{"formula": "HgZnBa4O6", "sg": "Cc, No. 9", "xc": "MACE-MPA-0 (machine-learned potential)", "mean atomic volume [Å^3/atom]": 19.6}
{"formula": "In2S3(100)", "sg": "P21/m, No. 11", "case": "12.4 Å thick layer", "experimental value": "bulk In2S3 (β, I41/amd): band gap 2.0 eV", "xc": "HSE06", "calculated energy gap [eV]": 1.93}
{"formula": "Mn2Ca2O2SSe", "sg": "P1, No. 1", "xc": "HSE06", "calculated largest spacing between adjacent energy levels near the Fermi level [eV]": 3.321, "calculated occupied-unoccupied gap [eV]": 3.321, "highest spin magnetic moment among all atomic sites [μ_B]": 4.108}
{"formula": "Ga2V3HfN2", "sg": "P3m1, No. 156", "case": "C dopant on a N site (next to 3 Hf and 3 V), substituted fraction x = 1/8", "xc": "PBEsol+DMFT", "maximum long-time d-shell magnetic moment in the paramagnetic phase [μ_B]": 0.464, "largest instantaneous d-shell magnetic moment [μ_B]": 1.874}